DFT results

| formula | case | theory | remark | ΔG⦵ at 25 °C [kJ/mol] |
|---|---|---|---|---|
| aqueous conversion of [In(C2H6O7P2)(OH)(H2O)3] (octahedral, singlet, ligand bound by 2 phosphoryl O, protonated at alcohol O and phosphoryl O ×2) to [In(C2H6O7P2)(OH)(H2O)4] (octahedral, singlet, ligand bound by 1 phosphoryl O, protonated at alcohol O and phosphoryl O ×2) | balanced by liquid water; ligand, in any protonation state: 1-hydroxyethane-1,1-diphosphonate | ωB97M-V/SMD//B3LYP-D4 with 12 explicit outer waters and a learned potential's vibrations | not checked against measurements; unsure by about 10 kJ/mol | 3.0 |
| aqueous conversion of [Te(OH)3(H2O)2]⁺ (distorted square pyramidal, singlet) to [Te(OH)3(H2O)3]⁺ (octahedral, singlet) | water gained or lost referenced to the liquid | r²SCAN-D4/SMD//B3LYP-D4 with no outer waters | not checked against measurements | 3.5 |
| aqueous conversion of [Ti(C6H5O7)(OH)(H2O)2] (distorted octahedral, singlet, ligand bound by 1 alcohol O and 2 carboxyl O, protonated at carboxyl O) to [Ti(C6H6O7)(OH)2(H2O)] (octahedral, singlet, ligand bound by 1 alcohol O and 2 carboxyl O, protonated at carboxyl O ×2) | balanced by liquid water; ligand, in any protonation state: citrate | r²SCAN-D4/SMD//B3LYP-D4 with no outer waters | not checked against measurements | 8.0 |
| the aqueous conversion of [Sc(H3SiO4)(H2O)5]²⁺ (octahedral, singlet, ligand bound by 1 O, protonated at O ×3) to [Sc(H3SiO4)(H2O)7]²⁺ (dodecahedral, singlet, ligand bound by 1 O, protonated at O ×3) | balanced by liquid water; ligand, in any protonation state: silicate | PBE0-D3(BJ)/SMD//B3LYP-D4 with no outer waters | not checked against measurements | 41.4 |
| the aqueous conversion of [Fe(CN)3(H2O)3]⁻ (octahedral, quintet, ligand bound by 3 C) to [Fe(CN)3(H2O)3]⁻ (octahedral, singlet, ligand bound by 3 C) | ligand, in any protonation state: cyanide | ωB97M-V/SMD//B3LYP-D4 with no outer waters | not checked against measurements; a species may have a lower form | 19.5 |
| aqueous conversion of [MoO(OH)5]²⁻ (distorted octahedral, doublet) to [MoO2(OH)3]²⁻ (trigonal bipyramidal, doublet) | water gained or lost referenced to the liquid | r²SCAN-D4/SMD//B3LYP-D4 with no outer waters | not checked against measurements | -11.8 |
| aqueous conversion of [Co(C4H13N3)(H2O)3]²⁺ (octahedral, quartet, ligand bound by 3 amine N) to [Co(C4H13N3)(H2O)2]²⁺ (trigonal bipyramidal, quartet, ligand bound by 3 amine N) | balanced by liquid water; ligand, in any protonation state: diethylenetriamine | ωB97M-V/SMD//B3LYP-D4 with no outer waters | not checked against measurements | 5.4 |
| the aqueous conversion of [Zr(H2NSO3)(OH)3(H2O)3] (capped octahedral, singlet, ligand bound by 1 sulfuryl O) to [Zr(H2NSO3)(OH)3(H2O)2] (octahedral, singlet, ligand bound by 1 sulfuryl O) | balanced by liquid water; ligand, in any protonation state: sulfamate | ωB97M-V/SMD//B3LYP-D4 with 12 explicit outer waters and a learned potential's vibrations | not checked against measurements; unsure by about 10 kJ/mol | 9.0 |
| aqueous conversion of [Co(C2H3O2)(H2O)5]⁺ (octahedral, quartet, ligand bound by 1 carboxyl O) to [Co(C2H3O2)(H2O)3]⁺ (trigonal bipyramidal, quartet, ligand bound by 2 carboxyl O) | balanced by liquid water; ligand, in any protonation state: acetate | r²SCAN-D4/SMD//B3LYP-D4 with no outer waters | not checked against measurements | 19.4 |
| aqueous conversion of [Mn(C2H7NO)(H2O)4]²⁺ (octahedral, sextet, ligand bound by 1 alcohol OH and 1 amine N, protonated at coordinated alcohol O) to [Mn(C2H7NO)(H2O)3]²⁺ (trigonal bipyramidal, sextet, ligand bound by 1 alcohol OH and 1 amine N, protonated at coordinated alcohol O) | balanced by liquid water; ligand, in any protonation state: ethanolamine | r²SCAN-D4/SMD//B3LYP-D4 with no outer waters | not checked against measurements | 15.9 |
| aqueous conversion of [Fe(NH3)4(H2O)2]²⁺ (octahedral, quintet) to [Fe(NH3)4(H2O)]²⁺ (trigonal bipyramidal, quintet) | water gained or lost referenced to the liquid | r²SCAN-D4/SMD//B3LYP-D4 with no outer waters | not checked against measurements; a species may have a lower form | 7.8 |
| aqueous conversion of [In(C3H6NO3)(H2O)4]²⁺ (octahedral, singlet, ligand bound by 1 amine N and 1 carboxyl O, protonated at alcohol O) to [In(C3H7NO3)(OH)(H2O)4]²⁺ (octahedral, singlet, ligand bound by 1 carboxyl O, protonated at alcohol O and amine N) | balanced by liquid water; ligand, in any protonation state: L-serinate | r²SCAN-D4/SMD//B3LYP-D4 with no outer waters | not checked against measurements | 3.6 |